First-principles data

H at an interstitial site in amorphous In-Ga-Zn oxide (In:Ga:Zn = 10:1:1 at. ratio), charge -1, H bonded to an O whose neighbours are Zn at 2.14 Å, In at 2.24 Å, In at 2.38 Å, next O at 1.8 Å from the H by DFT (r2SCAN) (remark: a learned potential made the glass; this method's wavenumbers just missed their lab check) → harmonic O-H stretching frequency 3246 cm⁻¹, d(O–H) 0.988 Å, H Bader charge 0.60 e